Al$_{3}$Ta in No. 139, D0_22, uniaxial-stress compression along [001], lateral stresses relaxed to zero | r²SCAN | Ta-Al bond length (most elongated or least shortened bond) under a compressive strain of 0% 2.710 Å | Ta-Al bond length (most elongated or least shortened bond) under a compressive strain of 0.8% 2.714 Å | Ta-Al bond length (most elongated or least shortened bond) under a compressive strain of 2% 2.720 Å | Ta-Al bond length (most elongated or least shortened bond) under a compressive strain of 4% 2.731 Å | Ta-Al bond length (most elongated or least shortened bond) under a compressive strain of 6% 2.744 Å | Ta-Al bond length (most elongated or least shortened bond) under a compressive strain of 8% 2.760 Å